| Crystal | Space group | Functional | Result |
|---|---|---|---|
| CdZnGe2Sb4 | I-4 | LDA | G_H 27.12 GPa; Young's modulus (Voigt–Reuss–Hill average) 69.47 GPa; C11 78.28 GPa; C12 40.64 GPa; C13 40.42 GPa; C33 76.11 GPa |
| RbTaSBr4 | C2 | PET-OMat-S+D3(BJ) (machine-learned potential) | G_H 8.93 GPa; Young's modulus (Voigt–Reuss–Hill average) 22.06 GPa; Poisson's ratio (Voigt–Reuss–Hill average) 0.235; polycrystalline longitudinal elastic wave velocity v_l 2.321 km s⁻¹; polycrystalline transverse sound velocity 1.366 km s⁻¹; θ_D^el 144.0 K |
| BaCu2GeS3Se | P1 | GGA-PBEsol | G_H 20.15 GPa; Young's modulus (Voigt–Reuss–Hill average) 52.90 GPa; Poisson's ratio (Voigt–Reuss–Hill average) 0.313; polycrystalline longitudinal elastic wave velocity v_l 3.929 km s⁻¹; polycrystalline transverse sound velocity 2.051 km s⁻¹ |
| SrPbBr4 | P4/mmm | GGA-PBEsol | G_H 10.71 GPa; Young's modulus (Voigt–Reuss–Hill average) 29.09 GPa; C11 48.32 GPa; C12 35.65 GPa; C13 18.84 GPa; C33 65.42 GPa |
| BeCdZnTe2Se | C2 | PET-OMat-S+D3(BJ) (machine-learned potential) | G_H 22.77 GPa; Young's modulus (Voigt–Reuss–Hill average) 59.76 GPa; Poisson's ratio (Voigt–Reuss–Hill average) 0.312; polycrystalline longitudinal elastic wave velocity v_l 3.871 km s⁻¹; polycrystalline transverse sound velocity 2.023 km s⁻¹; θ_D^el 227.7 K |
| Ta3NbPt | Cm | PET-OMat-S (machine-learned potential) | G_H 59.90 GPa; Young's modulus (Voigt–Reuss–Hill average) 163.2 GPa; highest phonon frequency at q = 0 for the cell used in the calculation 198.8 cm⁻¹; formation energy referenced to the C2/m phases of Nb4Pt and Ta4Pt 5.243 meV per atom; Poisson's ratio (Voigt–Reuss–Hill average) 0.363; polycrystalline longitudinal elastic wave velocity v_l 4.208 km s⁻¹ |
| Nb2W3Ta4 | P-3m1 | SevenNet-0 (machine-learned potential) | G_H 33.75 GPa; Young's modulus (Voigt–Reuss–Hill average) 96.58 GPa; C11 281.8 GPa; C12 215.2 GPa; C13 204.9 GPa; C33 285.8 GPa |
| Ca3BPO3 | P63/mmc | PBEsol+D3(BJ) | G_H 51.91 GPa; Young's modulus (Voigt–Reuss–Hill average) 127.0 GPa; C11 183.7 GPa; C12 46.71 GPa; C13 33.77 GPa |
| In2Al5P7 | I-4m2 | PET-OMat-S+D3(BJ) (machine-learned potential) | G_H 40.91 GPa; Young's modulus (Voigt–Reuss–Hill average) 105.1 GPa; C11 146.0 GPa; C12 36.41 GPa; C13 62.66 GPa; C33 114.9 GPa |
| Ba2SrPd6Sn3 | C2/m | PET-MAD-S 1.6 (machine-learned potential) | G_H 23.14 GPa; Young's modulus (Voigt–Reuss–Hill average) 60.90 GPa; highest phonon frequency at q = 0 for the cell used in the calculation 193.0 cm⁻¹; formation energy referenced to the R-3m phases of BaPd2Sn and SrPd2Sn 5.334 meV per atom; Poisson's ratio (Voigt–Reuss–Hill average) 0.316; polycrystalline longitudinal elastic wave velocity v_l 3.400 km s⁻¹ |
| BaSrSbI | R3m | PET-OMat-S (machine-learned potential) | G_H 10.86 GPa; Young's modulus (Voigt–Reuss–Hill average) 27.49 GPa; C11 38.96 GPa; C12 13.35 GPa; C13 12.20 GPa; C33 26.19 GPa |
| CsZnP | P63/mmc | MACE-MPA-0 (machine-learned potential) | G_H 24.14 GPa; Young's modulus (Voigt–Reuss–Hill average) 58.29 GPa; C11 92.40 GPa; C12 33.46 GPa; C13 9.91 GPa; C33 40.86 GPa |